crystal	space group	case	theory	remark	substitution energy E_sub [eV]
trigonal ordered InP0.375As0.625	#156	substitutional Hg on the In site (site 3 of 8), 1 in 24	LDA	doubtful: it includes the strain energy of another functional's geometry	1.1